Computed values

r2SCAN+U predicts that cubic F$_{6}$MnZr (Fm$\bar{3}$m) has a theoretical density of 3.08 g/cm3 and an energy above the lowest-energy combination of other phases of 17 meV per atom. Measurements on it find a density of 3.177 g/cm³ (cubic, ordered ReO3 type, X-ray density).
r²SCAN gives O$_{7}$Si$_{2}$SrTi (Cmcm) a theoretical density of 3.68 g/cm3, an energy above the lowest-energy combination of other phases of 13 meV per atom and a cohesive energy of the solid of 6.46 eV/atom.
r²SCAN predicts that K8Li31Al8O32 (P1) has a theoretical density of 2.37 g/cm3, an energy above the lowest-energy combination of other phases of 24 meV per atom and a cohesive energy of the solid of 4.51 eV/atom.
GGA-PBEsol predicts that AgCaPd$_{2}$ (I4/mmm) has a theoretical density of 8.64 g/cm3, an energy above the lowest-energy combination of other phases of 78 meV per atom and a DOS(E$_{F}$) of 0.37 per eV per atom.
r²SCAN predicts that BMg$_{16}$N$_{32}$Zr$_{16}$ (P1) (non-spin-polarized) has a theoretical density of 5.20 g/cm3, a cohesive energy of the solid of 5.80 eV/atom and a DOS(E$_{F}$) of 0.152 per eV per atom.
r²SCAN gives N$_{6}$TaZr$_{5}$ (C2/m) a theoretical density of 8.47 g/cm3, an energy above the lowest-energy combination of other phases of 72 meV per atom, a cohesive energy of the solid of 7.21 eV/atom and a DOS(E$_{F}$) of 0.35 per eV per atom.
r²SCAN gives C$_{18}$IrRh$_{17}$V$_{36}$ (P$\bar{6}$m2) a theoretical density of 8.10 g/cm3, an energy above the lowest-energy combination of other phases of 14 meV per atom, a cohesive energy of the solid of 6.18 eV/atom and a DOS(E$_{F}$) of 0.75 per eV per atom.
r²SCAN gives BaFeS$_{5}$Sm$_{2}$ (I4/mcm) a theoretical density of 5.30 g/cm3 and an energy above the lowest-energy combination of other phases of 30 meV per atom.
r2SCANh gives N$_{26}$SbY$_{27}$ (Fm$\bar{3}$m) a theoretical density of 5.86 g/cm3 and an energy above the lowest-energy combination of other phases of 102 meV per atom.
r²SCAN gives BaLu$_{2}$Se$_{4}$ (Pnma) a theoretical density of 6.84 g/cm3, an energy above the lowest-energy combination of other phases of -57 meV per atom and a cohesive energy of the solid of 5.21 eV/atom. In the lab, BaLu2Se4 (Pnma) shows a density of 6.97 g/cm³ (CaFe2O4 type, X-ray).
r2SCAN+D4 gives AgBr$_{3}$Cd (P2$_{1}$) a theoretical density of 4.89 g/cm3 and an energy above the lowest-energy combination of other phases of 83 meV per atom.
r2SCAN+rVV10 predicts that Ag$_{2}$O$_{3}$Si (P2$_{1}$2$_{1}$2$_{1}$) has a theoretical density of 6.11 g/cm3, an energy above the lowest-energy combination of other phases of 9 meV per atom and a cohesive energy of the solid of 4.88 eV/atom. When it is measured, the density is 6070 kg/m³, or 6.07 g/cm³ (orthorhombic).
r²SCAN predicts that SrCuSb (P63/mmc) has a theoretical density of 5.79 g/cm3, an energy above the lowest-energy combination of other phases of -55 meV per atom and a cohesive energy of the solid of 3.58 eV/atom.
r2SCAN+rVV10 gives La6SbI8 (R-3) a theoretical density of 5.63 g/cm3, an energy above the lowest-energy combination of other phases of 38 meV per atom, a cohesive energy of the solid of 4.14 eV/atom and a DOS(E$_{F}$) of 0.52 per eV per atom.
r²SCAN gives Ni$_{2}$O$_{6}$WZn (R3) a theoretical density of 7.36 g/cm3, an energy above the lowest-energy combination of other phases of 44 meV per atom and a cohesive energy of the solid of 5.29 eV/atom.
r2SCAN+rVV10 gives Dy2O2S (P-3m1) a theoretical density of 7.96 g/cm3 and an energy above the lowest-energy combination of other phases of -119 meV per atom. Experimentally, it has a density of 7.88 g/cm³ (X-ray).